Simulation summary

PBE0-D3(BJ) run on gaseous BI finished: dipole moment μ = 1.39 D, highest occupied molecular orbital (HOMO) energy = -7.21 eV, computed frontier orbital energy gap = 4.84 eV, zero-point vibrational energy = 3.5 kJ mol⁻¹, standard molar entropy S°_m(298 K) = 233 J/(mol K), ω of the strongest IR band (harmonic) = 586 cm-1
ωB97X-D3(BJ) run on gaseous Hf(OSiH2OSiH2OH)Cp2Cl finished: total dipole moment = 5.31 D
ωB97X-D3(BJ) run on gaseous RuO(tmm)(CO)2, tmm: trimethylenemethane (remark: a species has a lower, rearranged form) finished: total dipole moment = 2.43 D
scalar-relativistic r2SCAN run on isolated neutral P–Xe atom pair, lowest electronic state found, positive if the Xe end is positive finished: dipole moment at a separation of 0.25 Å = 5.18 D, dipole moment at a separation of 0.3 Å = 0.81 D, dipole moment at a separation of 0.35 Å = -4.17 D, dipole moment at a separation of 0.4 Å = -2.87 D, dipole moment at a separation of 0.45 Å = -2.36 D, dipole moment at a separation of 0.5 Å = -2.70 D
ωB97X-D3(BJ) run on gaseous Hf(SiCl(OSiH3)2)Cl3 finished: total dipole moment = 0.68 D
ωB97M-V without VV10//ωB97X-D3(BJ) run on gaseous SiFClBrI, name: bromochlorofluoroiodosilane finished: permanent dipole moment = 0.83 D
ωB97M-V without VV10//ωB97X-D3(BJ) run on gaseous HfF2(NH3), name: amminedifluorohafnium (remark: the spin-orbit correction may lower a closed shell slightly too much) finished: permanent dipole moment = 6.22 D
ωB97X-D3(BJ) run on gaseous Ru(C6H6)(chd), chd: 1,3-cyclohexadiene finished: total dipole moment = 2.07 D
ωB97M-V without VV10//ωB97X-D3(BJ) run on gaseous AlCl(NHMe), name: chloro(methylamido)aluminium finished: permanent dipole moment = 2.34 D
PBE0-D3(BJ) run on gaseous ZrCl4(NMe3) finished: dipole moment μ = 5.82 D, highest occupied molecular orbital (HOMO) energy = -8.65 eV, computed frontier orbital energy gap = 6.41 eV, zero-point vibrational energy = 338.5 kJ mol⁻¹, standard molar entropy S°_m(298 K) = 481 J/(mol K), ω of the strongest IR band (harmonic) = 397 cm-1
ωB97M-V without VV10//ωB97X-D3(BJ) run on gaseous ZrCl4(CO), name: carbonyltetrachlorozirconium finished: permanent dipole moment = 2.33 D
scalar-relativistic r2SCAN run on isolated neutral C–Ru atom pair, lowest electronic state found, positive if the Ru end is positive finished: dipole moment at a separation of 1 Å = 2.37 D, dipole moment at a separation of 1.1 Å = 2.76 D, dipole moment at a separation of 1.2 Å = 3.12 D, dipole moment at a separation of 1.3 Å = 3.44 D, dipole moment at a separation of 1.4 Å = 3.70 D